Computed values

[r2SCAN] Ta2W2S3Te3Se2 (No. 156) (remark: doubtful: it includes the strain energy of another functional's geometry): mixing enthalpy with respect to P3m1 W2Ta2S3Se5 and P3m1 W2Ta2S3Te5 = 10.32 meV per atom
[PBE0@PBE] indium monosulfide (InS) (No. 187), two-dimensional (2D) nanosheet, 1 layer: calculated energy gap = 3.41 eV [experiment: bulk InS (β, orthorhombic, Pnnm): band gap 2.07 eV (indirect)]
[PBE] ordered Si0.5Ge0.5 (No. 164), (11-20) slab, 7.9 Å film, hydrogen-capped: electron affinity χ = 3.33 eV
[PBEsol] Ru3LuC (No. 65), neutral point defect Lu_Ru (site 1 of 2), under +2.4% of biaxial strain in the (110) plane (on the ordered crystal's own axes), 30-atom cell: average DOS within approximately ±0.4 eV of the Fermi level = 0.738 states/eV per atom